Computed values

Crystal, Symmetry, Method, Calculated smallest direct gap [eV]
Ba₂CaMoO₆, I4/m, DFT-HSE06, 3.609